First-principles data

1. Si dangling bond back-bonded to three O atoms near the interface of SiO2 on Si0.75Ge0.25(110) strained to Si, 4.3 Å into the amorphous SiO2 from interface 2, total charge 0, reaction: Si• + HF → Si-F + H: LC-ωPBE (remark: one path at one site in one model; not checked against measurements) energy of the initial state relative to the neutral dangling bond alone and HF in the gas 0.09 eV, energy of the transition state relative to the neutral dangling bond alone and HF in the gas 0.87 eV, energy of the final state relative to the neutral dangling bond alone and HF in the gas -0.92 eV, reaction energy from separated reactants to separated products -1.04 eV